LaCoSb2 (space group No. 129), (100) slab, 6.5 Å film; r²SCAN; magnetization M: 0.50 Bohr magnetons per atom